C₁₁H₈N₂ [#2] by r2SCAN+rVV10 → ΔE_f 0.10 eV per atom
In₂CrF₅ [#12] by HSE06 → size of the largest magnetic moment inside any chromium atomic sphere 2.42 μB